Task: estimate the TASK on r²SCAN geometries result for Bi-doped SnO2 (P42/mnm, 6.25% of Sn sites substituted, 1.7×10²¹ cm⁻³) (periodic dopants in charge state q = 0, undoped lattice parameters from r2SCAN, w/o SOC) (remark: not checked against measurements; its carriers are neither clearly free nor bound).
Answer: calculated mean energy of the majority-spin impurity band in the gap (above the valence band edge) 1.64 eV, calculated bottom of the majority-spin impurity band in the gap (above the valence band edge) 1.22 eV, calculated top of the majority-spin impurity band in the gap (above the valence band edge) 1.76 eV, filling of the majority-spin impurity band in the gap 98 %, share on Bi of the majority-spin impurity band in the gap 32 % and share on Bi's neighbors of the majority-spin impurity band in the gap 50 %